At the DFT (r2SCAN) level, Heusler GeMnPd2 shows a cell volume per atom of 14.8 Å³/atom.
At the PBE0 level, a complex of a silicon substitutional on indium and a tin substitutional on indium in bixbyite In2O3 shows a pair binding energy ((Si_In-Sn_In)[+2] from Si_In[+1] + Sn_In[+1], positive = bound) of -0.25 eV.
According to DFT (r2SCAN), the (110) surface plane of cobalt boride Co2B in I4/mcm (Co termination above 2 B and, on the other side, 2 Co termination above Co) has an averaged surface energy E_surf of 2.96 J/m2 and a mean tensile surface stress averaged over in-plane directions of 2.5 N/m.
According to DFT (r2SCAN), the (010) MoO7Te2 surface in P2_1/c (O termination above O, Te, O and MoO) has a γ_surf of 0.42 J/m2.
According to r2SCAN+rVV10 with HSE06 band edges, the selenium self-interstitial in AgBi2ClSe3 in P2_1/m (remark: further charges may be stable) has a ZPL position for hole capture by a center of charge +1 of 0.69 eV and a reorganisation energy λ for hole capture by a centre of charge +1 of 0.38 eV.
According to DD-RSH-CAM, an oxygen monovacancy in scheelite-type AsLaO4 (remark: further charges may be stable) has a (+2/0) transition level above the valence band of 3.87 eV and a (+2/0) transition level below the conduction band of 4.16 eV.
At the r2SCAN+rVV10 level, AuInS2 in Pccm shows an E_exfol of 21.6 meV/Å^2, an E_exf of 119 meV/atom, an interlayer binding energy for an energetically more favourable stacking of 21.8 meV/Å^2 and a monolayer IP of 6.34 eV.
At the DD-RSH-CAM level, an aluminum substitutional on tin in copper tin tungsten selenide Cu6SnWSe8 in F-43m shows a (0/-1) acceptor level above the valence band of 0.14 eV and a (0/-1) acceptor level below the conduction band of 1.31 eV.
According to DFT (r2SCAN), the (10-10) barium tetragermanate-type BaO9Si4 surface in P321 (2 O termination above O, from the bulk band edges) has a valence band maximum below the vacuum level of 7.87 eV.
According to r2SCAN with HSE06 band edges, the copper self-interstitial in delafossite AlCuO2 in R-3m (at the defect's most favorable μ limit) has a formation energy for E_F in the middle of the band gap of 3.64 eV.
According to DFT (r2SCAN), the (111) surface plane of hafnium tantalum nitride Hf3TaN in Pm-3m (Hf3Ta termination above N) has a work function φ of 4.61 eV.
According to r2SCAN+rVV10 with HSE06 band edges, a silicon substitutional on gallium in AsCuGa2Te2 in I-4m2 (at the defect's most favorable μ limit) has a defect formation energy at the valence band maximum (q = +1) of 0.36 eV, a defect formation energy at the valence band maximum (q = 0) of 1.28 eV and a defect formation energy at the valence band maximum (q = -1) of 2.41 eV.
At the r2SCAN+rVV10 level, the barium strontium calcium sulfide BaSrCa2S4 in Imma shows a cell volume per atom of 26.3 Å³/atom.
At the hybrid DFT (HSE06) level, a barium-on-yttrium antisite in barium yttrium silver selenide BaYAgSe3 in Cmcm shows a (0/-1) acceptor level above the valence band of 0.03 eV and a (0/-1) acceptor level below the conduction band of 2.04 eV.
At the r2SCAN with HSE06 band edges level, hydrogen at an interstitial site in lithium nitride LiN3 in C2/m shows an unpaired electron number in the q = +1 state of 0.00, an unpaired electron number in the q = 0 state of 1 and an unpaired electron number in the q = -1 state of 0.00.
According to r2SCAN+rVV10 with HSE06 band edges, a calcium-on-yttrium antisite in lithium calcium yttrium bromide LiCaYBr6 in P-31c (remark: further charges may be stable) has a (0/-1) acceptor level above the valence band of 1.35 eV and a (0/-1) acceptor level below the conduction band of 3.86 eV.
At the DFT (r2SCAN) level, a neutral lanthanum monovacancy in lanthanum nickel silicide LaNiSi in I4_1md (μ_La at the La-rich limit) shows an E_form of 4.52 eV.
According to r2SCAN+rVV10, the (100) CsO2PS surface in P-1 (O termination above CsS) has an outward shift δz of outer O atoms with respect to mid-slab of -0.05 angstrom.
According to r2SCAN+rVV10 with HSE06 band edges, a fluorine monovacancy in C22H8F8 in P-1 (crystallographic site 2i, (x, y, z) = (0.49, 0.99, 0.35)) has an unpaired electron number in the q = 0 state of 1 and an unpaired electron number in the q = -1 state of 0.00.
According to r2SCAN+U, a neutral zinc monovacancy in zinc molybdenum oxide ZnMo2O4 in Fd-3m (μ_Zn at the Zn-rich limit) has an E_form of 3.33 eV.
At the DFT (r2SCAN) level, the (110) Heusler GeMnNi2 surface in Fm-3m (GeMnNi2 termination above GeMnNi2) shows an outward shift δz of outer Ni atoms with respect to mid-slab of -0.14 angstrom, an outward shift δz of outer Ge atoms with respect to mid-slab of 0.06 angstrom and an outward shift δz of outer Mn atoms with respect to mid-slab of 0.16 angstrom.
At the DFT (r2SCAN) level, a self-trapped hole (STH) in lithium niobium oxide LiNbO2 in R3m (remark: no self-trapped carrier was found) shows a self-trapping energy of 0.00 eV.
According to hybrid DFT (HSE06), a complex of a titanium substitutional on silicon and a silicon monovacancy in 4H-CSi (remark: Ti_Si–v_Si(-4) may not be converged; Ti_Si–v_Si can rearrange into a lower defect; shallow levels aren't counted) has a min. stable charge state of -4 e.
In the lab, CO3Zn (R-3c) shows a density of 4.4 g/cm³ (smithsonite). According to DFT (r2SCAN), smithsonite (CO3Zn) in R-3c has an energy above the convex hull of 0.0 meV/atom, a cohesive energy per atom of 5.10 eV per atom and a mass density of 4.46 g/cm3.